Computed values

Crystal & Space group & Theory & Remark & top zone-centre optical mode [1/cm] \\
\hline
ZnRu$_{2}$W & P4/mmm & MACE-MPA-0 (machine-learned potential) & without LO-TO splitting & 213 \\